Simulation summary

PBE+D3(BJ) predicts that LaLiH2F2 in R3m, no. 160 has a formation energy of -2.08 eV per atom.
DFT-PBEsol gives ScBi2GaO6 in R3 (on the lattice of ScBi2AlO6) (remark: doubtful) a harmonic average of the effective mass of holes over crystal directions of 3.468 m0.
PW91 predicts that YSc2In3N6 in C2/m, no. 12 (+1.5% biaxial strain in the (010) plane) has a CBM effective mass of 0.20 m0.
GW (G0W0 from PBE) gives Al2TeSe in P3m1, no. 156 a calculated lowest direct bandgap of 2.330 eV.
DFT-PBE predicts that TlAu3O2 in P-3m1 has a calculated energy gap of 0.72 eV.
DFT-PBEsol gives NaDyPd6O8 in Pm-3, no. 200 a crystallographic density Dx of 8.443 g/cm^3, a mean nearest-neighbour (NN) spacing of 2.081 Å, a unit-cell edge length a of 5.721 Å and a Dy-site bond length averaged over the 8 nearest neighbours of 2.400 Å.
EAM (force field) predicts that PtCuAl3 in P3m1, no. 156 (+2% biaxial strain in the (0001) plane) has a volume per atom of 16.2 A^3/atom.
DFT-PBEsol gives Co2TiAl4 in Cm (-0.75% uniaxial strain along [001]) a density of states within about 0.2 eV of the Fermi energy of 0.668 states/eV per atom, a strain energy of 0.301 meV per atom and a longitudinal stress in uniaxial tension (+) or compression (−) of -0.896 GPa.